monoclinic Ag<sub>3</sub>LiCs<sub>4</sub>Te<sub>2</sub>S<sub>2</sub> (P2, no. 3)
functional: r2SCAN with spin-orbit coupling
spin splitting at the valence edge in r2SCAN: 0.000 meV
linear coefficient of the valence edge's spin splitting in r2SCAN: 0.08 eV Å
share of Rashba's pattern in the valence edge's spins in r2SCAN: 11 %
share of the valence edge's spins on one axis in r2SCAN: 92 %
overall share of the valence edge's spins on one axis in r2SCAN: 92 %

SiTeSe (Cc)
functional: r2SCAN with spin-orbit coupling
spin splitting at the valence edge in r2SCAN: 28 meV
linear coefficient of the valence edge's spin splitting in r2SCAN: 0.48 eV Å
share of Rashba's pattern in the valence edge's spins in r2SCAN: 54 %
share of the valence edge's spins on one axis in r2SCAN: 76 %
overall share of the valence edge's spins on one axis in r2SCAN: 76 %

monoclinic MgYCaLiS<sub>4</sub> (P2/m, no. 10)
functional: r2SCAN with spin-orbit coupling
spin splitting at the valence edge in r2SCAN: 0.000 meV
linear coefficient of the valence edge's spin splitting in r2SCAN: 0.00 eV Å
share of Rashba's pattern in the valence edge's spins in r2SCAN: 0.00 %
spin splitting at the conduction edge in r2SCAN: 0.000 meV
linear coefficient of the conduction edge's spin splitting in r2SCAN: 0.00 eV Å